First-principles data

Si–Ge oxidation by H2O2(aq) in SiGe modeled as the SiH2(GeH3)-GeH3 cluster, 2 further explicit waters, etchant at 1 mol/L, multistep oxidation | ωB97M-V/SMD//B3LYP-D4 (remark: this method missed its lab check) | reactant-complex free energy at 25 °C, referenced to the free reactants 26.1 kJ mol⁻¹ | G_rel of the 1st TS (Si–O formation with 2-fold H transfer, 25 °C, separated reactants as reference) 117.5 kJ mol⁻¹ | Gibbs free energy change for forming the intermediate adduct from the separated reactants at 25 °C 117.4 kJ mol⁻¹ | TS2 free energy at 25 °C referenced to infinitely separated reactants (Ge-O bond making, Si-Ge and O-O bond breaking, H transfer) 129.9 kJ mol⁻¹ | ΔG_PC relative to isolated reactants (T = 25 °C) -400.9 kJ mol⁻¹
pseudomorphic Al0.25Ga0.75N/GaN(0001), N atom (bonded to 4 Ga at 1.92 to 1.97 Å; 3.2 Å from the defect's centre; 4.2 Å into the GaN from the interface at the Ga face (0001) of GaN) at an N vacancy (charge -1; 4.2 Å into the GaN from the interface at the Ga face (0001) of GaN) in a stack | r²SCAN ΔSCF on HSE06 geometries (remark: atoms' shifts narrowly missed their lab check; one small model of the interface; the alloy is an ordered stand-in) | N 1s core-level shift relative to the mean binding energy inside defect-free GaN -0.58 eV
H-terminated Ge(111) (one H per top Ge atom) with 0.8 H per nm² replaced by Cl, reaction H(surface) + 1/2 Cl2(g) → Cl(surface) + 1/2 H2(g), 1.25 nm² cell | HSE06//r²SCAN+rVV10 (remark: r2SCAN+rVV10 missed its lab check on metals) | mean differential reaction energy over the range from zero to this coverage -1.53 eV
molybdenum interstitial in hydrogenated SiCN glass, 21 at.% hydrogen, charge 0, mean over cells' lowest sites | DD-PBE0 on r²SCAN geometries (remark: not checked against measurements; the glass is a bond-switching model; the guest binds to a flaw of the glass in some cells; the glass settled further in some cells) | solution energy referenced to the isolated Mo atom -4.96 eV
zinc-blende GeSi, Co_Ge, ordered model, neutral, 1 unpaired electron | HSE06 (partly with r²SCAN force constants) + T-matrix and Boltzmann transport (remark: the same calculation in r2SCAN missed its lab check; leaves out scattering by the defect's spin or reorientation; rough, as its electronic state depends on the k-points; the real, disordered material conducts heat much less well) | κ_lat(300 K) at a defect concentration of 1×10¹⁷ cm⁻³ 130 W m-1 K-1 | lattice thermal conductivity at 300 K for a defect concentration of 1 × 10¹⁸ cm⁻³ 115 W m-1 K-1 | 300 K lattice thermal conductivity at a defect density of 1E19 cm-3 79.4 W m-1 K-1 | lattice thermal conductivity (LTC) with 1 × 10^20 defects/cm^3 at T = 300 K 32.7 W m-1 K-1 | κ_lat(300 K) at a defect concentration of 1×10²¹ cm⁻³ 9.25 W m-1 K-1
amorphous Ta2O5 surface with OH at an areal density of 4.7 nm⁻², Hf atom (in C8H26HfN4; bonded to 4 N, and to 2 O of the surface) of reacted Hf(NMe2)4 (turned into C8H26HfN4 (with H2 from the slab, on O)), coverage 0.79 per nm² | r²SCAN+rVV10 (remark: one small patch, and a learned potential made the glass; the surface is metastable, as it has a lower form; other products may be lower) | d_min(Hf–N) 2.03 angstrom | length of the longest hafnium–nitrogen bond 2.36 angstrom | shortest Hf–O_surf bond distance 2.08 angstrom | distance from Hf to the farthest surface O atom bonded to it 2.30 angstrom | height along the surface normal, measured from the adsorbate-free slab's topmost heavy atom 0.1 angstrom
a-SiO2 with 4.1 surface OH sites per nm², those unreacted O-H bonds that were held in place (4 per cell) around the step O-H* + SiMe3Cl → O-SiMe2Cl* + CH4, 1.5 nm² cell | finite-field PBEsol (remark: not checked against measurements; one small patch, and a learned potential made the glass; the product may have lower forms; each bond is taken as a local mode) | total integrated IR intensity of their stretching bands after the step (out-of-plane polarization) 35 km/mol
bare Al(111), band of the Al-Cl stretch of Cl bonded to Al (one mode per cell) at the reacting site after the step MoCl4* → MoCl3* + Cl* (earlier: MoCl5 dissociates at its bond to Cl), 1.1 nm² cell | r²SCAN+rVV10 (remark: such values missed their lab check in r2SCAN+rVV10; the product may have lower forms) | harmonic vibrational frequency 520 cm-1
hydroxylated m-HfO2(-111) (2.3 terminal OH nm⁻², 2.3 bridging OH nm⁻²), reaction O-H* + NiCp2 → O-Ni(C5H5)* + CpH (first ligand exchange), 1.31 nm² cell | r²SCAN+rVV10 (remark: this method missed its lab check on barriers; a higher saddle may lie on the way; a spin crossing wasn't calculated; the saddle may be that of another motion) | transition-state energy relative to an intermediate 1.26 eV | transition state energy with respect to the isolated reactants 0.17 eV | reverse barrier height with respect to an intermediate 1.33 eV | maximum uphill energy along the full pathway through desorption, from any state to any later one 1.26 eV
a 5-atom Sn cluster on bare β-Si3N4(0001), lowest form found, unreacted with the surface | PBEsol (remark: the same calculation in r2SCAN+rVV10 missed its lab check; the surface is metastable, as it has a lower form) | cluster binding energy per atom vs. separated adatoms on the surface (positive = bound) 0.40 eV | E_(N−1) + E_1 − E_N (adsorbed clusters and isolated adatom) 0.52 eV | energy required to break up into separate 3- and 2-atom clusters on the surface 0.39 eV
Si-site vacancy in the interface region of SiO2 on a 4H-SiC(1-100) substrate, 0.2 Å into the 4H-SiC from interface 2, at a site bonded to 3 C + 1 O | HSE06 (remark: one site in one model; the defect moves or rebonds away from this site; a broken-symmetry spin state; this method missed its lab check) | effective U for charge state 0 0.67 eV | effective U for charge state -1 -0.20 eV
GaP, O_P–Mg_Ga pair, charge -2, Cs symmetry, local vibrational mode: the 4th highest of 4, in a phonon gap | r2SCAN (remark: its lab check passed, but had no case like this) | harmonic ¹⁶O → ¹⁸O isotope shift for the defect O atom -0.6 cm-1 | change in harmonic vibrational wavenumber when magnesium-26 replaces magnesium-24 in the defect center -1.8 cm-1